Q: What does DFT-HSE06 give for hafnium tungstate in C2/c?
A: The calculated least direct gap is 4.86 eV.

Q: What does r2SCAN+rVV10 give for SnGe3Te4 in R3m?
A: The net magnetic moment is 0.00 μB/atom.

Q: What does G0W0 with spin-orbit coupling give for zinc aluminum telluride in I-4?
A: The calculated band gap is 2.74 eV.

Task: estimate the DFT-r2SCAN result for YCo3 in R-3m.
Answer: calculated band gap 0.00 eV

Task: estimate the r2SCAN with independent particles and HSE06's gap, where absorption reaches 1 per μm result for TeO2 in P212121 (remark: by direct transitions alone, 0.10 eV above the indirect gap).
Answer: photon energy at which absorption reaches 1 per μm 4.17 eV

Task: estimate the DFT-r2SCAN result for TiSn9O20 in Cmmm.
Answer: volume 11.9 Å³/atom

Q: What does r2SCAN, from the optical spectrum give for Mn3RhN antiperovskite?
A: The plasma energy of the free electrons is 3.38 eV.

Q: What does Meep, on r2SCAN give for YZr3N4 in Pm-3m?
A: The wire-grid extinction ratio at 365 nm is 4.8 dB and the wire-grid transmittance at 365 nm is 75 %.